When Zr2Zn2Sn (space group Cmmm) is calculated with DFT (r2SCAN), the Zn NQCC (absolute value) is 10.4 MHz, the highest NQR transition frequency for Zn is 3.08 MHz, the electric field gradient Vzz at Sn is 12.5 ×10²¹ V/m² and the (Vxx − Vyy)/Vzz at the Sn site is 1.
We ran DFT (r2SCAN) on AlZn16Y2 (space group #160) and found that its absorptive part of the interband relative permittivity at 0.5 eV is 60, its absorptive part of the interband relative permittivity at 0.75 eV is 56, its absorptive part of the interband relative permittivity at 1 eV is 47, its absorptive part of the interband relative permittivity at 1.25 eV is 33, its absorptive part of the interband relative permittivity at 1.5 eV is 34 and its absorptive part of the interband relative permittivity at 2 eV is 34.
When Mo2InCsO8 (space group #164) is calculated with DFT (r2SCAN), the In NQCC (absolute value) is 27.6 MHz, the highest NQR transition frequency for In is 4.60 MHz, the electric field gradient Vzz at Mo is 2.05 ×10²¹ V/m², the (Vxx − Vyy)/Vzz at the Mo site is 0.00, the Mo NQCC (absolute value) is 1.09 MHz and the highest NQR transition frequency for Mo is 0.327 MHz.
We ran r2SCAN+U on Mn3SrO6 (space group #9) and found that its ΔEf is -2.21 eV atom⁻¹.